First-principles data

In2GaAs3 in P3m1, (11-20) surface, 8.5 Å film; PBE; E_vac − E_CBM 4.05 eV
KNaTe in Pnma, #62, (001)-oriented surface, thickness t = 18.8 Å; MS2; E_vac − E_CBM 1.40 eV
ordered InSb0.125P0.375As0.5 in R3m, #160; PBEsol; ΔE_mix vs. R3m In2PAs and R3m In2SbAs 10.57 meV atom⁻¹
ordered CuAl0.5Ga0.5Se2 in I-4, #82; MACE-MPA-0 (machine-learned potential); ΔE_mix vs. I-42d CuAlSe2 and I-42d CuGaSe2 -1.045 meV atom⁻¹
NiO in Fm-3m, #225, (110)-oriented surface, thickness t = 7.3 Å; PBEsol (remark: not the ground state; doubtful); work function Φ 4.63 eV [observed: NiO (Fm-3m): work function 6.3 eV (photoemission spectroscopy)]
GeSe, sheet; PBE; valence band maximum below the vacuum level 4.52 eV
GaInO3 in R-3; PBE; density 6.642 g/cm^3; mean nearest-neighbour (NN) spacing 2.013 Å; cell length a 5.305 Å; unit cell dimension c 14.31 Å; avg. distance from In to its 6 NNs 2.220 Å
SiC in I4/mmm, #139, point defect N_C, (001)-oriented, in-plane biaxial strain of +2%, 1 of 16 sites doped; PBEsol; substitutional energy -1.97 eV
ScInO3 in R3c, neutral O vacancy, 40-atom cell, from the pure elements; MACE-MPA-0 (machine-learned potential); energy of formation 4.89 eV
ordered AlSb0.5As0.5 in P-4m2, #115, point defect V_Sb[0], 32 atoms/cell; PBE; mean radial displacement of the defect's first coordination shell (positive outward) -0.452 Å; maximum displacement of a host atom from its unrelaxed position 0.649 Å
diamond cubic Si in Fd-3m, #227, (001)-oriented surface, H-passivated thin film, t = 5.4 Å; PBE; valence band maximum below the vacuum level 5.39 eV
HfSiC2 in R3m, #160, (11-20)-oriented surface, thickness t = 8.3 Å; PBE; calculated minimum direct band gap 0.843 eV